Computed values

1. Al0.75Sc0.25N (wurtzite), Gd content 12.5% of cation sites, stress-free, one quasi-random Al30Sc12Gd6N48 cell, uniform polarization reversal through the layered hexagonal structure: DFT (LDA) spontaneous polarization Ps (half the switched charge along c) 103.7 μC/cm²
2. amorphous In-Ga-Zn oxide (In:Ga:Zn = 5:1:6), In atom (neighbours O at 2.18, 2.19, 2.21, 2.24 and 2.26 Å; nearest metal Zn at 3.16 Å; 4.48 Å from the defect) at interstitial H (charge 0; as H on metal; nearest metals Zn at 1.8 Å, Zn at 1.8 Å, Zn at 1.8 Å, In at 2.9 Å and Zn at 3.3 Å): DFT-r2SCAN (remark: a learned potential made the glass; the structure isn't a minimum in HSE06; this method's Ga and In couplings were 30 to 70% too small in two measured radicals; the isotropic part lacks core polarization; this form is never the stable one in HSE06) A_iso(¹¹⁵In) -52.1 MHz, weakest principal hyperfine coupling to the indium-115 nucleus -49.9 MHz, intermediate-magnitude principal value of the ¹¹⁵In hyperfine tensor -53.0 MHz, largest-magnitude eigenvalue of the In-115 hyperfine matrix -53.5 MHz
3. monoclinic HfO2 [P21/c, monoclinic], O vacancy neighboring Hf-site La, charge 0, spin 1/2, on the O site with 3 Hf at a mean 2.08 Å, about C1 symmetry, nucleus: Hf with 6 O at 2.06 to 2.17 Å, with the most spin: DD-PBE0 on HSE06 geometries N↑ − N↓ in the atom's Voronoi cell 0.235 electrons
4. O vacancy defect near the interface of an amorphous Al2O3 film with a β-Ga2O3(-201) substrate, 0.8 Å into the β-Ga2O3 from interface 2, at a site bonded to 3 Ga: DFT-r2SCAN (remark: one site in one model; includes a wider rearrangement of the stack; the same calculation in HSE06 missed its lab check) U_eff (q = +1) -0.69 eV
5. gas-phase reaction HfCp2Cl2 + Si(OH)2(OSiH3)2 → Hf(OSi(OH)(OSiH3)2)CpCl2 + CpH, second reactant: a molecular model of a geminal silanol; surface modeled: silica: transition-state theory with Eckart tunneling on r2SCAN-D4//ωB97X-D3(BJ) (remark: not checked against measurements) log10 of the high-pressure-limit rate constant (cm³ molecule⁻¹ s⁻¹) at 100 °C -20.8, log10 of the high-pressure-limit rate constant (cm³ molecule⁻¹ s⁻¹) at 200 °C -20.2, log10 of the high-pressure-limit rate constant (cm³ molecule⁻¹ s⁻¹) at 300 °C -19.8, log10 of the high-pressure-limit rate constant (cm³ molecule⁻¹ s⁻¹) at 400 °C -19.4
6. a shorted capacitor of wurtzite Al0.67Sc0.33N (0001) between Pt(111) electrodes, 8 cation planes thick, ordered alloy with zigzag chains of the rarer cation, fcc Pt strained to fit the film, abrupt single-domain model, with Al in place of all the outermost cations at its top interface, polarized toward the top interface: RPBE on r2SCAN+rVV10 geometries (remark: the same calculation in HSE06 missed its lab check) φBn at the interface where P points from the electrode into the film 1.53 eV, electron injection barrier at the electrode to which the polarization points 1.69 eV, Schottky barrier for holes ΦBp (P away from the contact) 1.36 eV, p-type Schottky barrier with polarisation pointing towards the interface 1.21 eV
7. densified SiO2 glass, reaction Si-O + H2O → Si-OH + H-O of one molecule with one Si-O bond, at one 1.63 Å bond picked as typical, with the attacked Si bonded to 4 O, and the leaving O to 2 Si at an angle of 131° to the bond: r2SCAN+rVV10 (remark: the glass is a bond-switching model; the attacked bond doesn't fully break) zero-point energy (ZPE) contribution to the transition state energy, referenced to the isolated molecule and the empty glass 0.01 eV, ZPE(products) − ZPE(free reactant molecule) − ZPE(empty glass) 0.13 eV
8. an isolated pair of neutral Al and Xe atoms, lowest electronic state found, spin-unrestricted: scalar-relativistic LDA (remark: unlike r2SCAN's) twice the total spin projection (2S_z) at 0.45 Å 3
9. hydrogenated amorphous silicon carbide (SiC:H) with 42% H (modelled as Si40C44H60), reaction Si-Si + HF → Si-F + H-Si of one molecule with one Si-Si bond, at one 2.47 Å bond picked for a low transition state, with the attacked Si bonded to 3 C and 1 Si, and the leaving Si to 3 C and 1 Si at angles of 101°, 110° and 119° to the bond: r2SCAN+rVV10 (remark: this method missed its lab check on reaction energies; the glass is a bond-switching model) ΔGr (T = 25 °C, pi = 1 bar for every gas) -0.63 eV, ΔGr (T = 400 °C, pi = 1 bar for every gas) -0.05 eV, ΔGr (T = 900 °C, pi = 1 bar for every gas) 0.71 eV
10. Mo(C6H6)(CO)3* fragmentation step giving Mo(CO)3* + C6H6* on an Mo(110) slab: RPBE//rev-vdW-DF2 (remark: this method puts whole depositions too far uphill) ΔrE for separately adsorbed species -0.46 eV
11. reaction Ru(dmbd)(CO)3* + O* → Ru(CO)3* + CH3C(CH2)C(CH2)(CH3)O* on Ru(0001) precovered with 7.5 O per nm², 1.59 nm² cell, dmbd: 2,3-dimethylbutadiene: RPBE//rev-vdW-DF2 (remark: an adsorbed state may be short-lived; the barrier may be too high, as the path starts above the reactants' lowest state; only an estimate, as no saddle converged) barrier height from the separately adsorbed reactants 2.61 eV
12. amorphous Ga-Zn oxide (Ga:Zn = 2:1), O atom (bonded to 1 Ga and 2 Zn; 3.43 Å from the defect) at an O vacancy (charge +2; the missing O was bonded to 3 Ga; nearest metals Ga at 2.0 Å, Ga at 2.2 Å, Ga at 2.4 Å, Zn at 3.1 Å and Ga at 3.1 Å): HSE06 on r2SCAN geometries (remark: such values missed their lab check; a learned potential made the glass; the sign means little, as η is near 1) NQCC C_Q for ¹⁷O -3.62 MHz
13. the gas-phase dissociative electron attachment e⁻ + Sn(SiCl3)Cl3 → Sn(SiCl3)Cl2 + Cl⁻: PBE0-D3(BJ)//ωB97X-D3(BJ) (remark: not checked against measurements) thermochemical threshold at 0 K 0.04 eV
14. single Zn atom on free-standing monolayer 1H-MoS2 with a V_MoS3 vacancy complex (one Mo and three neighbouring S, cut from the upper face), where it lands from above: r2SCAN+rVV10 Zn Bader charge 0.61 e, local magnetic moment on the Zn atom from Hirshfeld partitioning 0.00 μ_B, spin moment of the whole cell (N↑ − N↓) 0 μ_B, shortest Zn-S distance 2.26 Å, shortest Zn-Mo distance 2.82 Å
15. 8-formula-unit SrTiO3 perovskite supercell with 3 Sn substituted for Ti, one quasi-random cell, stress-free, space group P1, pseudocubic axes a ≤ b ≤ c, single domain at 0 K and fixed strain: DFT (LDA) (remark: the same calculation in r2SCAN+rVV10 missed its lab check; functionals disagree on how polar it is; seems to include a switch that may be irreversible; the cell is polar, so this may be a frozen ferroelectric's response; omits the quantum motion that keeps real SrTiO3 non-polar) b-axis large-signal dielectric constant κ for a ±1 MV/cm field swing 127, induced dipole moment per unit volume along b at 1 MV/cm (dielectrically stiffer sense) 7.82 μC/cm², dielectric energy density at 1 MV/cm applied in the less easily polarised sense of the b axis 3.11 J/cm³, induced polarisation along the b axis at 1 MV/cm (softer polarity) 14.41 μC/cm², ESD at 1 MV/cm along b (softer bias polarity) 3.16 J/cm³
16. ZnInGaO4 [R3m], Be on In's site, ordered model, charge -1, Be relaxed off the site, no free-carrier scattering, 1e20 defects/cm³, averaged over directions: PBEsol (partly with r2SCAN force constants) + T-matrix and Boltzmann transport (remark: the same calculation in r2SCAN missed its lab check on dopants that give free carriers; the defect's scattering is probably a little low; the real, disordered material conducts heat much less well) κ_lat at room temperature with the defect modeled as a pure force-constant perturbation 18.3 W/m·K
17. electron-impact cracking of ZnCl(OH) gas to Zn(OH)⁺ + Cl + 2e⁻: r2SCAN-D4//ωB97X-D3(BJ) (remark: not checked against measurements) thermochemical threshold at 0 K 13.31 eV
18. thermal ALD of IrSi on Si-terminated IrSi(011) (axes b < a < c) from Ir(EtCp)(cod), then SiH2I2, doses: 10 Pa for 2 s then 100 Pa for 10 s, with 5 s purges, cod: 1,5-cyclooctadiene: a mean-field microkinetic model on RPBE//rev-vdW-DF2 (worse than guessing on published processes) (remark: this model missed its lab check; growth from the precursor alone may be false; the model has no sink for the precursor's carbon, so any that stays limits growth; some by-products' volatility is assumed; no growth of IrSi; that may be false, as this functional puts deposition too far uphill) net number of Ir atoms deposited per unit area per cycle at 300 °C 0.00 atoms/nm², net number of Si atoms deposited per unit area per cycle at 300 °C 0.00 atoms/nm², net number of Ir atoms deposited per unit area per cycle at 400 °C 0.00 atoms/nm², net number of Si atoms deposited per unit area per cycle at 400 °C 0.00 atoms/nm²
19. dimerized (100) surface of Si0.5Ge0.5 with (2×1) periodicity and one hydrogen atom adsorbed on each dimer atom, O atom (in O3Ru; bonded to Ru, and to Si of the surface) of reacted RuO4 (split into O3Ru (on Ge and Si) and O (on Si)), coverage 0.82 per nm²: HSE06 ΔSCF on r2SCAN+rVV10 geometries (remark: not checked against measurements; one random arrangement of the alloy; other products may be lower) O 1s core-electron binding energy shift (ΔCEBE) relative to O bound to Ru in an isolated RuO4 molecule -4.23 eV
20. interstitial H in a non-crystalline In-Ga-Zn mixed oxide (In:Ga:Zn = 1:3:2 by moles of metal), Fermi level at the conduction band minimum, against ½H2: HISS (remark: a learned potential made the glass; not checked against measurements) standard deviation across samples of the minimum formation energy over all sites, charge +1 0.17 eV, standard deviation of the per-sample minimum formation energy over sites for q = -1 (non-hydride configurations excluded at q = -1) 0.18 eV
21. Pd3P [Pnma]: rev-vdW-DF2 maximum phonon frequency without LO-TO splitting 397 1/cm, ZPE 0.031 eV per atom, S_vib at 298 K per mole of formula units 144.4 J/(mol K)
22. H-Si(111) surface with each top Si atom singly terminated, etch step (*Si)3Si• + CH3Cl(g) → (*Si)3SiCl + CH3(g) (the dangling bond taking Cl from CH3Cl), 1.15 nm² cell: HSE06-D3(BJ)//r2SCAN+rVV10 with a ωB97M-V cluster correction (remark: not checked against measurements) pre-reaction adsorption energy (negative = favorable) -0.23 eV, net energy change from isolated reactants to isolated products -0.59 eV, energy of the adsorbed products relative to the separated reactants -0.63 eV, desorption energy of the gas-phase product 0.04 eV
23. PtCl2* -> PtCl* + Cl* on PtSi(011) with Si termination, in the b < a < c setting: rev-vdW-DF2 (remark: the surface itself rearranges) stretched Pt-Cl bond length in the TS geometry (bond breaking) 3.70 Å, absolute value of the transition-state imaginary frequency, frozen slab 74 1/cm, net charge on the adsorbate at the saddle point (Bader partitioning) -1.90 e, zero-point energy contribution to the forward activation barrier -0.01 eV
24. vapor-phase elimination of atomic O from SiOF to give SiF: CCSD(T)//ωB97X-D3(BJ) (remark: not checked against measurements) BDE(0 K) 5.62 eV